Simulation summary

KNaPH in P3m1 / DFT (PBEsol) / c<sub>44</sub>: 4.87 GPa / Poisson's ratio (Voigt–Reuss–Hill average): 0.280 / polycrystalline longitudinal sound velocity: 4.231 km s⁻¹ / transverse elastic wave velocity in the polycrystal: 2.337 km s⁻¹ / Debye temperature from elastic wave velocities: 275.3 K
Ag<sub>2</sub>ZnSiTe<sub>4</sub> in I-4, Sb<sub>Te</sub>, on 1 of 20 sublattice sites / HSE06 hybrid DFT / calculated widest band gap in the vicinity of the Fermi level: 1.250 eV / calculated energy of the lowest unoccupied state relative to the highest occupied state: 0.000 eV
Pt<sub>5</sub>In, (010) surface slab, ~12 Å thick, outermost Pt replaced by Ni / BLYP / calculated VBM–CBM gap: 0.0 eV
ScZrNi<sub>2</sub> (110) in Fm-3m, 11.1 Å thick film / DFT (PBEsol) / calculated VBM–CBM gap: 0.0 eV
HgZn2S3 in R3m, (11-20) surface, 7.8 Å film / DFT (PBEsol) / VBM depth below vacuum: 6.0 eV
ZnFePO5 in P-1, neutral Fe-on-Zn antisite, 32-atom cell / DFT (PBEsol) / net spin magnetic moment per cell: 4.032 Bohr magnetons / highest spin magnetic moment among all atomic sites: 3.538 Bohr magnetons
BaAu<sub>2</sub>InBi in I-4m2 / r2SCAN+D3(BJ)-ATM+SOC / calculated VBM–CBM gap: 0.0 eV
K<sub>2</sub>AgVCl<sub>6</sub> (10-10) in P-3m1, 11.9 Å thick film / r2SCAN meta-GGA / calculated VBM–CBM gap: 0.8 eV
NbPd<sub>2</sub> in Immm, Mn<sub>Pd</sub>, 5.56% Mn substitution / DFT (PBEsol) / DOS near E<sub>F</sub> (about ±0.4 eV): 0.680 states/eV per atom / DOS spin polarization near E<sub>F</sub>: -7.59 % / net spin magnetic moment per cell: 3.215 Bohr magnetons / highest spin magnetic moment among all atomic sites: 3.260 Bohr magnetons
NbMoPd<sub>4</sub> (110) in Pmmm, 4.5 Å thick film / DFT (PBEsol) / electron work function: 4.8 eV
RuIr<sub>2</sub>Si<sub>2</sub> in P-3m1, Au<sub>Ir</sub>, on 1 of 12 sublattice sites / DFT (PBEsol) / DOS near E<sub>F</sub> (about ±0.4 eV): 0.467 states/eV per atom
KTbS<sub>2</sub> in R-3m / HISS / magnetic moment: 1.5 μ_B/atom
PbP<sub>2</sub>O<sub>6</sub> in P2<sub>1</sub>/c / HSE06 hybrid DFT / calculated widest band gap in the vicinity of the Fermi level: 5.958 eV / calculated energy of the lowest unoccupied state relative to the highest occupied state: 5.958 eV
MgZr<sub>2</sub>ScRu<sub>2</sub> in I4mm / r2SCAN meta-GGA / DOS near E<sub>F</sub> (about ±0.4 eV): 0.571 states/eV per atom / enthalpy of mixing ΔH<sub>mix</sub> from the P4/mmm end members MgSc<sub>3</sub>Ru<sub>2</sub> and MgZr<sub>3</sub>Ru<sub>2</sub>: -8.026 meV/atom
NbRuCu in I4mm, (110) surface, 4.6 Å film / HISS / calculated VBM–CBM gap: 0.0 eV
Mg<sub>3</sub>Y<sub>3</sub>Ir<sub>2</sub>Zn in P31m, La<sub>Y</sub>, on 1 of 9 sublattice sites / r2SCAN+rVV10 (remark: doubtful: it includes the strain energy of another functional's geometry) / substitution energy E<sub>sub</sub>: 0.2 eV